First-principles data

* Si(111), with one F on each top Si atom, etch step (*Si)3Si• + SF4(g) → (*Si)3SiF + SF3(g) (the dangling bond taking F from SF4), 1.15 nm² cell: HSE06-D3(BJ)//r²SCAN+rVV10 (remark: not checked against measurements) adsorption energy of the unreacted molecule (negative = exothermic) -0.30 eV, net reaction energy including product desorption, relative to the separated reactants -1.53 eV, reaction energy before product desorption, relative to the separated reactants -1.70 eV, desorption energy (E$_{des}$) of the gas-phase product 0.16 eV
* amorphous SiO2 with 4.1 OH per nm², etch step (*O)2SiF2 + HF(g) → (*O)SiF3 + *OH (HF breaking the Si-O back bond, with a neighbouring group of the surface as the proton's relay; once the site has reacted with 1 HF), at a site where one Si atom starts bonded to F at 1.57, F at 1.58, O at 1.59, O at 1.61 Å, 1.45 nm² cell: rev-vdW-DF2//r²SCAN+rVV10 (remark: not checked against measurements; one patch of a glass that a learned potential made; one site of one small amorphous model; the surface is metastable, as it has a lower form) adsorption energy of the unreacted molecule (negative = exothermic) -0.61 eV, reaction energy with the separated reactants as the zero of energy -0.36 eV, energy change of reaction from isolated reactants to product, best site found -0.62 eV